* Si(CH<sub>3</sub>)(NH<sub>2</sub>)<sub>3</sub> + NH<sub>3</sub> → Si(NH<sub>2</sub>)<sub>4</sub> + CH<sub>4</sub> (gas-phase protonolysis): r2SCAN-D4//ωB97X-D3(BJ) Δ<sub>r</sub>H(298 K) -74.4 kJ mol⁻¹
* gas-phase oxidative addition Ir(MeCp) + GeH4 → IrH(GeH3)(MeCp): PBE0-D3(BJ)//ωB97X-D3(BJ) (remark: the same calculation in ωB97M-V missed its lab check on transition metals' reaction enthalpies; strong spin-orbit coupling is left out) Δ<sub>r</sub>H(298 K) -309.2 kJ mol⁻¹
* the gas-phase addition RuO4 + SiCl(CH3)3 → RuO3(Si(CH3)3(O))Cl: ωB97M-V//ωB97X-D3(BJ) (remark: not checked against measurements; a species has a lower, rearranged form; a ground state's spin is unsure) Δ<sub>r</sub>H(298 K) 91.9 kJ mol⁻¹, Gibbs free energy of reaction at 100 °C and 1 bar 147.3 kJ mol⁻¹, Gibbs free energy of reaction at 200 °C and 1 bar 163.2 kJ mol⁻¹, Gibbs free energy of reaction at 300 °C and 1 bar 179.0 kJ mol⁻¹, Gibbs free energy of reaction at 400 °C and 1 bar 194.8 kJ mol⁻¹
* gas-phase protolysis WH2Cp2 + (CH3)3CNH2 → WH((CH3)3CNH)Cp2 + H2: PBE0-D3(BJ)//ωB97X-D3(BJ) (remark: the same calculation in ωB97M-V missed its lab check on transition metals' reaction enthalpies) Δ<sub>r</sub>H(298 K) 59.7 kJ mol⁻¹
* the gas-phase ligand exchange MoOCl3 + Al(N(CH3)2)3 → MoO(N(CH3)2)Cl2 + Al(N(CH3)2)2Cl: r2SCAN-D4//ωB97X-D3(BJ) (remark: not checked against measurements) Δ<sub>r</sub>H(298 K) -85.5 kJ mol⁻¹
* bimolecular gas-phase abstraction [Cu(dmap)2] + H → [Cu(CH<sub>3</sub>N(CH<sub>3</sub>)CH<sub>2</sub>CH(CH<sub>2</sub>)O)(dmap)] + H<sub>2</sub>, dmap: 1-dimethylamino-2-propoxide: ωB97M-V//ωB97X-D3(BJ) (remark: this method missed its lab check on transition metals' reaction enthalpies; a species has a lower, rearranged form) Δ<sub>r</sub>H(298 K) -11.4 kJ mol⁻¹, Gibbs free energy of reaction at 100 °C and 1 bar -15.8 kJ mol⁻¹, Gibbs free energy of reaction at 200 °C and 1 bar -16.6 kJ mol⁻¹, Gibbs free energy of reaction at 300 °C and 1 bar -17.3 kJ mol⁻¹, Gibbs free energy of reaction at 400 °C and 1 bar -18.0 kJ mol⁻¹
* the gas-phase reaction Hf(CH3)2Cp2 + Si(CH3)(OSiH3)3 → Hf(CH3)3Cp + Si(OSiH3)3(cyclo[CHCHCHCHCH]), second reactant: a molecular model of a methyl; surface modeled: a low-k organosilicate: r2SCAN-D4//ωB97X-D3(BJ) (remark: not checked against measurements) Δ<sub>r</sub>H(298 K) 174.4 kJ mol⁻¹
* gas-phase protolysis TiH2CpCl + H2 → TiH3Cp + HCl: r2SCAN-D4//ωB97X-D3(BJ) (remark: the same calculation in ωB97M-V missed its lab check on transition metals' reaction enthalpies) Δ<sub>r</sub>H(298 K) 217.9 kJ mol⁻¹
* gas-phase abstraction Co(Me-amd)2 + OH → Co(CH3NC(CH3)NCH2)(Me-amd) + H2O, Me-amd: N,N'-dimethylacetamidinate: PW6B95-D3(BJ)//ωB97X-D3(BJ) (remark: the same calculation in ωB97M-V missed its lab check on transition metals' reaction enthalpies; spin-contaminated) Δ<sub>r</sub>H(298 K) -143.9 kJ mol⁻¹
* gas-phase protonolysis VOCl<sub>3</sub> + (CH<sub>3</sub>)<sub>3</sub>CNH<sub>2</sub> → VO((CH<sub>3</sub>)<sub>3</sub>CNH)Cl<sub>2</sub> + HCl: PW6B95-D3(BJ)//ωB97X-D3(BJ) (remark: the same calculation in ωB97M-V missed its lab check on transition metals' reaction enthalpies) Δ<sub>r</sub>H(298 K) -4.4 kJ mol⁻¹
* the gas-phase protolysis HfHCl3 + H2 → HfH2Cl2 + HCl: ωB97M-V//ωB97X-D3(BJ) (remark: this method missed its lab check on transition metals' reaction enthalpies) Δ<sub>r</sub>H(298 K) 195.7 kJ mol⁻¹, Gibbs free energy of reaction at 100 °C and 1 bar 184.6 kJ mol⁻¹, Gibbs free energy of reaction at 200 °C and 1 bar 181.5 kJ mol⁻¹, Gibbs free energy of reaction at 300 °C and 1 bar 178.5 kJ mol⁻¹, Gibbs free energy of reaction at 400 °C and 1 bar 175.5 kJ mol⁻¹
* InCl<sub>3</sub> + PH<sub>3</sub> → In(PH<sub>2</sub>)Cl<sub>2</sub> + HCl (gas-phase protonolysis): PW6B95-D3(BJ)//ωB97X-D3(BJ) Δ<sub>r</sub>H(298 K) 35.0 kJ mol⁻¹
* oxygen-transfer redox reaction CoCl<sub>2</sub>(g) + N<sub>2</sub>O(g) → CoOCl<sub>2</sub>(g) + N<sub>2</sub>(g): PBE0-D3(BJ)//ωB97X-D3(BJ) (remark: the same calculation in ωB97M-V missed its lab check on transition metals' reaction enthalpies) Δ<sub>r</sub>H(298 K) 52.2 kJ mol⁻¹
* vapor-phase ligand metathesis of AlH(CH<sub>3</sub>)Cl with SiH<sub>4</sub> giving AlH<sub>2</sub>Cl and SiH<sub>3</sub>CH<sub>3</sub>: PW6B95-D3(BJ)//ωB97X-D3(BJ) (remark: not checked against measurements) Δ<sub>r</sub>H(298 K) 9.4 kJ mol⁻¹
* vapor-phase ligand metathesis of WCl<sub>6</sub> with GeH<sub>4</sub> giving WHCl<sub>5</sub> and GeH<sub>3</sub>Cl: PBE0-D3(BJ)//ωB97X-D3(BJ) (remark: not checked against measurements) Δ<sub>r</sub>H(298 K) 18.0 kJ mol⁻¹
* homogeneous gas reaction in which Rh(CH<sub>2</sub>CHCH<sub>2</sub>)(CO)<sub>2</sub> oxidatively adds CH<sub>3</sub>CH<sub>2</sub>I to afford Rh(CH<sub>2</sub>CHCH<sub>2</sub>)(C<sub>2</sub>H<sub>5</sub>)I(CO)<sub>2</sub>: ωB97M-V//ωB97X-D3(BJ) (remark: this method missed its lab check on transition metals' reaction enthalpies; the path may end in a higher isomer of the product) Δ<sub>r</sub>H(298 K) -39.4 kJ mol⁻¹, Gibbs free energy of reaction at 100 °C and 1 bar 30.8 kJ mol⁻¹, Gibbs free energy of reaction at 200 °C and 1 bar 49.8 kJ mol⁻¹, Gibbs free energy of reaction at 300 °C and 1 bar 68.7 kJ mol⁻¹, Gibbs free energy of reaction at 400 °C and 1 bar 87.4 kJ mol⁻¹
* gas-phase reaction CoCp2 + Si(OCH3)(OSiH3)3 → Co(CH3O)Cp + Si(OSiH3)3(cyclo[CHCHCHCHCH]), second reactant: a molecular model of a methoxy group; surface modeled: silica: ωB97M-V//ωB97X-D3(BJ) (remark: not checked against measurements) Δ<sub>r</sub>H(298 K) 172.9 kJ mol⁻¹, Gibbs free energy of reaction at 100 °C and 1 bar 165.0 kJ mol⁻¹, Gibbs free energy of reaction at 200 °C and 1 bar 162.5 kJ mol⁻¹, Gibbs free energy of reaction at 300 °C and 1 bar 159.9 kJ mol⁻¹, Gibbs free energy of reaction at 400 °C and 1 bar 157.2 kJ mol⁻¹
* gas-phase abstraction Nb((CH3)3CN)(N(CH3)2)3 + CH3 → Nb(CH3C(CH2)(CH3)N)(N(CH3)2)3 + CH4: PW6B95-D3(BJ)//ωB97X-D3(BJ) (remark: the same calculation in ωB97M-V missed its lab check on transition metals' reaction enthalpies) Δ<sub>r</sub>H(298 K) -9.1 kJ mol⁻¹
* VOCl<sub>3</sub> + HI → VOCl<sub>2</sub>I + HCl (gas-phase protonolysis): PBE0-D3(BJ)//ωB97X-D3(BJ) (remark: the same calculation in ωB97M-V missed its lab check on transition metals' reaction enthalpies) Δ<sub>r</sub>H(298 K) -1.7 kJ mol⁻¹
* the gas-phase protolysis Mo(CH3O)2F4 + CH3OH → Mo(CH3O)3F3 + HF: PW6B95-D3(BJ)//ωB97X-D3(BJ) (ωB97X-V for some structures) (remark: the same calculation in ωB97M-V missed its lab check on transition metals' reaction enthalpies) Δ<sub>r</sub>H(298 K) 1.1 kJ mol⁻¹
* vapor-phase ligand metathesis of HfF<sub>4</sub> with BBr<sub>3</sub> giving HfBrF<sub>3</sub> and BBr<sub>2</sub>F: r2SCAN-D4//ωB97X-D3(BJ) (remark: not checked against measurements) Δ<sub>r</sub>H(298 K) -46.8 kJ mol⁻¹
* homogeneous gas reaction in which IrCl(CO)<sub>3</sub> oxidatively adds SiH<sub>2</sub>Cl<sub>2</sub> to afford IrH(SiHCl<sub>2</sub>)Cl(CO)<sub>3</sub>: ωB97M-V//ωB97X-D3(BJ) (remark: this method missed its lab check on transition metals' reaction enthalpies) Δ<sub>r</sub>H(298 K) -82.1 kJ mol⁻¹, Gibbs free energy of reaction at 100 °C and 1 bar -16.3 kJ mol⁻¹, Gibbs free energy of reaction at 200 °C and 1 bar 2.3 kJ mol⁻¹, Gibbs free energy of reaction at 300 °C and 1 bar 20.7 kJ mol⁻¹, Gibbs free energy of reaction at 400 °C and 1 bar 39.1 kJ mol⁻¹
* bimolecular gas-phase insertion step SiCl<sub>2</sub> + RuOF<sub>4</sub> → RuO(SiCl<sub>2</sub>F)F<sub>3</sub>: PBE0-D3(BJ)//ωB97X-D3(BJ) (remark: the same calculation in ωB97M-V missed its lab check on transition metals' reaction enthalpies; a species has a lower, rearranged form) Δ<sub>r</sub>H(298 K) -366.0 kJ mol⁻¹
* SnClI + HI → SnI<sub>2</sub> + HCl (gas-phase protonolysis): CCSD(T)//ωB97X-D3(BJ) Δ<sub>r</sub>H(298 K) -18.2 kJ mol⁻¹
* gas-phase reaction MoO2(acac)2 + cyclo[NHSiH2NHSiH2] → MoO(cyclo[NSiH2NHSiH2])(acac)2(OH), second reactant: a molecular model of a silazane ring of two Si; surface modeled: silicon nitride; acac: acetylacetonate: PBE0-D3(BJ)//ωB97X-D3(BJ) (ωB97X-V for some structures) (remark: not checked against measurements; a structure keeps a stray imaginary mode) Δ<sub>r</sub>H(298 K) 6.8 kJ mol⁻¹
* gas-phase oxidative addition Mo(EtCp)2 + CH3OH → MoH(CH3O)(EtCp)2: ωB97M-V//ωB97X-D3(BJ) (remark: this method missed its lab check on transition metals' reaction enthalpies) Δ<sub>r</sub>H(298 K) -98.9 kJ mol⁻¹, Gibbs free energy of reaction at 100 °C and 1 bar -19.2 kJ mol⁻¹, Gibbs free energy of reaction at 200 °C and 1 bar 1.8 kJ mol⁻¹, Gibbs free energy of reaction at 300 °C and 1 bar 22.5 kJ mol⁻¹, Gibbs free energy of reaction at 400 °C and 1 bar 43.0 kJ mol⁻¹
* vapor-phase ligand metathesis of InH<sub>2</sub>(CH<sub>3</sub>) with SiH<sub>4</sub> giving InH<sub>3</sub> and SiH<sub>3</sub>CH<sub>3</sub>: r2SCAN-D4//ωB97X-D3(BJ) (remark: not checked against measurements) Δ<sub>r</sub>H(298 K) -21.7 kJ mol⁻¹
* the gas-phase protolysis Al(CH3CH(CH3)O)(CH3)2 + CH3C(O)OH → Al(CH3C(O)O)(CH3)2 + CH3CH(CH3)OH: PBE0-D3(BJ)//ωB97X-D3(BJ) Δ<sub>r</sub>H(298 K) -75.0 kJ mol⁻¹
* bimolecular gas-phase insertion step SiHCl + RhH(CO)<sub>4</sub> → Rh(SiH<sub>2</sub>Cl)(CO)<sub>4</sub>: PBE0-D3(BJ)//ωB97X-D3(BJ) (remark: the same calculation in ωB97M-V missed its lab check on transition metals' reaction enthalpies) Δ<sub>r</sub>H(298 K) -249.1 kJ mol⁻¹
* vapor-phase ligand metathesis of AlH(CH<sub>3</sub>)<sub>2</sub> with TiCl<sub>4</sub> giving AlH(CH<sub>3</sub>)Cl and Ti(CH<sub>3</sub>)Cl<sub>3</sub>: PW6B95-D3(BJ)//ωB97X-D3(BJ) (remark: not checked against measurements) Δ<sub>r</sub>H(298 K) -12.7 kJ mol⁻¹
* gas-phase reaction WF6 + Si(OH)(OSiH3)3 → W(OH)F5 + SiF(OSiH3)3, second reactant: a molecular model of a lone silanol; surface modeled: silica: ωB97M-V//ωB97X-D3(BJ) (remark: not checked against measurements) Δ<sub>r</sub>H(298 K) -21.4 kJ mol⁻¹, Gibbs free energy of reaction at 100 °C and 1 bar -28.5 kJ mol⁻¹, Gibbs free energy of reaction at 200 °C and 1 bar -30.3 kJ mol⁻¹, Gibbs free energy of reaction at 300 °C and 1 bar -32.2 kJ mol⁻¹, Gibbs free energy of reaction at 400 °C and 1 bar -34.0 kJ mol⁻¹
* gas-phase abstraction Sc(Me-amd)3 + CH3 → Sc(CH3NC(CH2)NCH3)(Me-amd)2 + CH4, Me-amd: N,N'-dimethylacetamidinate: PBE0-D3(BJ)//ωB97X-D3(BJ) (remark: the same calculation in ωB97M-V missed its lab check on transition metals' reaction enthalpies) Δ<sub>r</sub>H(298 K) -37.0 kJ mol⁻¹